HSE06 hybrid DFT run on interstitial H in amorphous Ga2O3 (remark: a learned potential made the glass; the activation energy is too high, to judge by measurements) finished: σ_Em,LR over samples, from the deepest site, q = +1 = 0.14 eV